{"formula": "Ti3NbCo12", "sg": "Cmmm", "xc": "TPSS", "density of states within about 0.4 eV of the Fermi level [states/eV per atom]": 1.156}
{"formula": "Nb3W2Si3", "sg": "P63/mcm", "case": "on the lattice of Zr3W2Si3", "xc": "DFT-PBEsol", "density of states within about 0.4 eV of the Fermi level [states/eV per atom]": 0.764}
{"formula": "In4Sb2STe8", "sg": "C2/m, #12", "case": "in the Bi4Sb2STe8 lattice", "xc": "rVV10", "remark": "doubtful", "density of states within about 0.4 eV of the Fermi level [states/eV per atom]": 0.239}
{"formula": "SiMo4Ge7", "sg": "Pm, #6", "case": "(001) in-plane biaxial strain of +1%, no out-of-plane cell relaxation", "xc": "DFT-PBEsol", "density of states within about 0.4 eV of the Fermi level [states/eV per atom]": 0.143, "energy relative to the unstrained cell [meV/atom]": 3.504, "mean in-plane stress, positive in tension [GPa]": 3.979}
{"formula": "Hf3Zr3Al6C10", "sg": "P3m1, #156", "case": "+4.5% (11-20) biaxial strain", "xc": "DFT (LDA)", "density of states within about 0.4 eV of the Fermi level [states/eV per atom]": 0.101}
{"formula": "CdCuW2O8", "sg": "P2, #3", "xc": "DFT-PBE", "remark": "doubtful", "density of states within about 0.4 eV of the Fermi level [states/eV per atom]": 0.202, "largest spin moment on one atom [μB]": 0.607}
{"formula": "Ni3N4", "sg": "Fd-3m", "case": "on the lattice of Ni3O4", "xc": "DFT-PBEsol", "density of states within about 0.4 eV of the Fermi level [states/eV per atom]": 0.584, "shear modulus (Hill average) [GPa]": 78.90, "Young's modulus (Hill average) [GPa]": 211.1, "elastic constant C11 [GPa]": 302.0, "elastic constant C12 [GPa]": 173.9, "elastic constant C44 [GPa]": 90.70}
{"formula": "ZrMoSi4", "sg": "P2, #3", "case": "+1.6% strain along the [001] axis, no transverse cell relaxation", "xc": "DFT-PBEsol", "density of states within about 0.4 eV of the Fermi level [states/eV per atom]": 0.319}
{"formula": "W12Pt2AgAl", "sg": "P2/m", "xc": "DFT-PBEsol", "density of states within about 0.4 eV of the Fermi level [states/eV per atom]": 0.720}
{"formula": "BaLaCuBO5", "sg": "P4bm, #100", "case": "+4.5% shear, axes [001] and [100]", "xc": "DFT-PBEsol", "density of states within about 0.4 eV of the Fermi level [states/eV per atom]": 0.102, "energy relative to the unstrained cell [meV/atom]": 3.493, "shear stress [GPa]": 1.955}
{"formula": "AgCuAl3", "sg": "P3m1, #156", "xc": "revPBE", "density of states within about 0.4 eV of the Fermi level [states/eV per atom]": 0.279}
{"formula": "SnSi2", "sg": "Cm, #8", "case": "in the GeSi2 lattice", "xc": "DFT-PBE", "remark": "doubtful", "density of states within about 0.4 eV of the Fermi level [states/eV per atom]": 0.079}